DFT results

AlGaO₃ in R3c, Al_Ga[0] center, 40-atom cell, chemical potentials of the pure elements by MACE-MPA-0 (machine-learned potential) → E_f -2.86 eV